{"formula": "Al4GaPAs4", "sg": "Imm2", "xc": "PET-MAD-S 1.6 (machine-learned potential)", "bulk modulus B0 [GPa]": 69}
{"formula": "Hf2GaN", "sg": "R3m", "xc": "PET-MAD-S 1.6 (machine-learned potential)", "bulk modulus B0 [GPa]": 150}
{"formula": "InCdIrSr2", "sg": "Cm", "xc": "MACE-MPA-0 (machine-learned potential)", "bulk modulus B0 [GPa]": 36}
{"formula": "ScNi4Au", "sg": "F-43m", "xc": "r²SCAN", "bulk modulus B0 [GPa]": 183}